Computed values

Q: What does r²SCAN+rVV10 give for interstitial Na in trigonal Te (P3121)?
A: The Bader charge of the Na atom in charge state +1 is 0.82 e.

Task: estimate the RPBE//rev-vdW-DF2 result for H loss from cyclo[CH(O)CH2CHCHCHCH2CH2CH]* to the surface, giving cyclo[CH(O)CH2CHCHCHCHCH2CH]* + H*, on Cu(111) (remark: not checked against measurements).
Answer: Δ_rE for separately adsorbed species 0.20 eV

Task: estimate the HSE06 hybrid DFT result for a C–Ga defect pair (C_i–Ga_Si) in silicon (Si) (charge 0, spin 1/2, about C2v symmetry, nucleus: Si with 1 Ga at 2.32 Å and 3 Si at 2.33 to 2.34 Å, 3.51 Å from the atom with the most spin, mean of 2 alike).
Answer: spin density integrated over the atom's Voronoi cell 0.035 electrons, local s-channel spin population (PAW-sphere projection) 0.005 electrons and l = 1 component of the spin population in the atom's PAW sphere 0.014 electrons

Q: What does HSE06 ΔSCF on r²SCAN geometries give for C on O's site next to Si on Al's site in α-Al2O3 (R-3c) (charge -1, atom: Al with 1 C at 1.86 Å and 5 O at 1.89 to 2.06 Å, 1.9 Å from the defect) (remark: such values missed their lab check, which had only other elements)?
A: The Al 2p core-level shift (CLS) referenced to the ideal bulk crystal is -1.74 eV.

Q: What does transition-state theory on HSE06-D3(BJ)//r²SCAN+rVV10 give for the reaction O-H* + InCp → O-In* + CpH (InCp = (cyclopentadienyl)indium) on a-SiO2 with a surface OH coverage of 4.1 per nm² (supercell area 1.45 nm², p_gas = 10 Pa) (remark: r2SCAN+rVV10 missed its lab check on sticking probabilities; one patch of a glass that a learned potential made; the adsorbed and transition states count from slightly different forms of the surface; the slab has a lower form)?
A: The log10 of the net turnover frequency in s⁻¹ at 150 °C, neglecting competing reactions is 2.1, the log10 of the net turnover frequency in s⁻¹ at 250 °C, neglecting competing reactions is 1.9, the log10 of the net turnover frequency in s⁻¹ at 350 °C, neglecting competing reactions is 1.8 and the log10 of the net turnover frequency in s⁻¹ at 450 °C, neglecting competing reactions is 1.7.

Q: What does PBE0-D3(BJ)//ωB97X-D3(BJ) give for the electron-induced breakup of a free CoHCl2 molecule into structurally rearranged CoHCl⁺, a neutral chlorine atom and 2 outgoing electrons (remark: not checked against measurements)?
A: The 0 K thermochemical threshold energy is 11.34 eV.

Task: estimate the transition-state theory with Eckart tunneling on ωB97M-V//ωB97X-D3(BJ) result for Rh(acac)(cod) + SiH4 → RhH(SiH3)(acac)(cod) (oxidative addition, gas phase) (acac: acetylacetonate, cod: 1,5-cyclooctadiene) (remark: this method missed its lab check on rates; may be far slower at low pressure).
Answer: log₁₀ of the rate coefficient in cm³ molecule⁻¹ s⁻¹ at 100 °C in the high-pressure limit -18.4, log₁₀ of the rate coefficient in cm³ molecule⁻¹ s⁻¹ at 200 °C in the high-pressure limit -17.3, log₁₀ of the rate coefficient in cm³ molecule⁻¹ s⁻¹ at 300 °C in the high-pressure limit -16.7 and log₁₀ of the rate coefficient in cm³ molecule⁻¹ s⁻¹ at 400 °C in the high-pressure limit -16.1

Q: What does ωB97M-V//PBE0-D3(BJ) give for the gas-phase reaction BiCl2 → BiCl + Cl (remark: not checked against measurements; spin-orbit coupling is treated only roughly)?
A: The BDE_298 is 259.9 kJ/mol, the Gibbs energy change on reaction at 298 K and 1 bar is 230 kJ/mol, the Gibbs energy change on reaction at 500 K and 1 bar is 209 kJ/mol and the Gibbs energy change on reaction at 700 K and 1 bar is 187 kJ/mol.

Task: estimate the r²SCAN with a full core hole result for an O atom (neighbours Zn at 1.93 Å (which has 4 O), Zn at 1.96 Å (5 O), In at 2.12 Å (5 O), Zn at 2.32 Å (5 O)) in amorphous InGaZnO_x (In/Ga/Zn molar ratio 4/2/3) (quenched sample no. 4, free of defects, convolved with a 1 eV broadening function, energies calibrated on the observed peak of ZnO) (remark: such values missed their lab check; a learned potential made the glass).
Answer: photon energy at which the O K-edge absorption cross section first reaches 0.25 Mb 531.44 eV, intensity-weighted mean energy of the O K-edge absorption (528–548 eV) 538.39 eV, energy of the 1st of 4 peaks in the oxygen K-edge X-ray absorption spectrum 534.2 eV, energy position of oxygen K-edge XANES peak 2 of 4 536.3 eV, oxygen K-edge NEXAFS peak position (3rd peak out of 4) 539.1 eV and O K-edge XANES peak energy (peak 4 of 4) 541.4 eV

Task: estimate the DD-r²SCAN result for a Mo atom occupying a Si lattice site (Mo_Si) in 4H-silicon carbide (at the k site of Si, total magnetic moment 1 μ_B for q = +1 and 2 μ_B for q = 0) (remark: such values missed their lab check).
Answer: classical (Franck-Condon) emission energy for radiative electron capture at charge +1 1.92 eV, E_abs for electron photoemission to the conduction band from q = 0 (vertical) 2.60 eV, vertical optical emission energy, defect to valence band, charge 0 before capture 0.91 eV and E_opt (vertical), hole photoionization to the valence band from charge +1 1.58 eV

Task: estimate the r2SCAN meta-GGA result for H_i defect in amorphous In-Zn oxide, cation ratio In:Zn = 5:1 (charge -1, H coordinated by 2 In (1.94 Å, 1.99 Å), nearest-neighbour O of H at 2.60 Å) (remark: a learned potential made the glass; this method's wavenumbers just missed their lab check).
Answer: highest harmonic vibrational frequency of H 1288 cm-1 and Bader net charge on hydrogen -0.48 e

Q: What does vdW-DF2 give for MeOH adsorbed on bare Mo(110) (coverage 0.89 per nm², intact) (remark: at best metastable, as a reacted form is lower in r2SCAN+rVV10)?
A: The shortest O-Mo bond length between adsorbate and surface is 2.36 Å.

Q: What does RPBE + transition-state theory with r²SCAN vibrations give for a missing Ni atom (v_Ni) in nickel monosilicide (NiSi) (Pnma) (remark: the same calculation in r2SCAN missed its lab check on diffusion in compounds; a lower path may exist)?
A: The base-10 logarithm of the a-axis defect diffusivity in cm²/s at 300 °C is -19.8.

Task: estimate the PBEsol ΔSCF on r²SCAN+rVV10 geometries result for an N atom (bonded to 2 C and Si) of intact adsorbed SiH3(NiPr2) on amorphous HfO2 surface at a coverage of 6.7 OH per nm² (surface concentration Γ = 0.84 nm⁻²) (remark: not checked against measurements; one small patch, and a learned potential made the glass).
Answer: N 1s core-level shift (CLS) referenced to N coordinated by 2 C and Si in gas-phase SiH3(NiPr2) -0.75 eV

Task: estimate the r²SCAN with HSE06 band edges result for Cr at an interstitial site (Cr_i) in PZT 50/50 (Pb2ZrTiO6) (R3m) (remark: a lower state may be missing).
Answer: zero-phonon line energy E_ZPL for capture of a hole by the defect with charge +2 1.94 eV, relaxation energy E_rel (hole capture, initial charge +2) 0.53 eV, avg. phonon energy (h⁺ capture at q = +2) 52 meV, classical barrier for nonradiative hole capture in charge state +2 0.93 eV and luminescence band width at 300 K for capture of a hole by the defect with charge +2 0.45 eV

Q: What does HSE06 hybrid DFT give for N on O's site in a stack of monoclinic HfO2(010) between Mo(110) electrodes with 5.6 more O per nm² (1.7 Å from the electrode's outer plane at interface 1, at a site bonded to 2 Hf + 1 Mo, 9.4×10¹³ per cm²) (remark: one site in one model)?
A: The ΔN_Bader of the electrode due to the defect (positive for electrons gained) is -0.30 and the Bader effective charge of the N atom (negative = electrons gained) is -1.55 e.

Q: What does ωB97X-D3(BJ) give for gaseous Mn(CO)⁻ (quintet, anion of: carbonylmanganese)?
A: The distance between the manganese and carbon atoms is 2.059 Å.

Q: What does rev-vdW-DF2 give for the reaction chd* → cyclo[CCHCH2CH2CHCH]* + H* on Co(0001) (chd: 1,3-cyclohexadiene)?
A: The C–H distance in the transition state, breaking bond is 1.70 Å, the TS imaginary mode frequency with a frozen slab (absolute value) is 837 cm-1, the net Bader charge on the adsorbate in the activated complex is -0.56 e and the ZPVE correction to the forward barrier height is -0.16 eV.

Task: estimate the r²SCAN+rVV10 result for the defect-pyrochlore polymorph of BaZrO3 (stress-free, space group Fd-3m) (remark: not checked against measurements; the defect-pyrochlore cell's phonons weren't tested).
Answer: average Ba–ligand bond length 2.684 Å, effective coordination number of Ba 6, average Zr–ligand bond length 2.109 Å and effective coordination number of Zr 6

Q: What does ωB97M-V//ωB97X-D3(BJ) give for gaseous AlH3(C2H4) (name: (ethylene)trihydridoaluminium)?
A: The H(1s) character of the hole left by vertical ionisation is 68 %, the Al(3p) character of the hole left by vertical ionisation is 25 % and the hole-orbital RMS radius (vertical ionisation) is 1.8 Å.

Q: What does rev-vdW-DF2 give for the reaction chain-C6* → 2 CCC* on Al/Sc-terminated Al3Sc(111) (chain-C6: a chain of bare carbon atoms) (remark: not checked against measurements)?
A: The Δ_rE for separately adsorbed species is -0.13 eV.

Q: What does RPBE//r²SCAN+rVV10 give for the reaction HF(g) → HF(surface, split or whole) on rutile SnO2(110) pre-fluorinated to 4.7 terminal and 4.7 bridging F per nm², with 3.1 HF per nm² subsequently adsorbed (1.29 nm^2 surface supercell) (remark: not checked against measurements; a rebuilt layer, which a real surface needn't reach; sensitive to the slab's thickness)?
A: The average ΔE of reaction over the coverage range from zero to the present coverage is -0.30 eV and the average reaction energy from 1.6 per nm² to this coverage is -0.59 eV.

Task: estimate the r²SCAN+rVV10 result for the reaction Hf(NMe2)4 → Hf(NMe2)3* + NMe2* (Hf(NMe2)4 = tetrakis(dimethylamido)hafnium) on a-Ta2O5 with a surface OH coverage of 4.7 per nm² (simulation cell cross-section 1.27 nm²) (remark: this method missed its lab check on barriers; crowded by its periodic images; one patch of a glass that a learned potential made; the slab has a lower form).
Answer: activation barrier from the adsorbed state 0.30 eV and transition-state energy relative to the separated reactants -1.91 eV

Q: What does r2SCAN meta-GGA give for an interstitial In atom in low-density a-SiO2 (total cell charge +1, mean over cells of the lowest-energy site) (remark: the glass is a bond-switching model)?
A: The Bader partial charge of indium is 0.93 e and the net magnetic moment (spin) is 0 μ_B.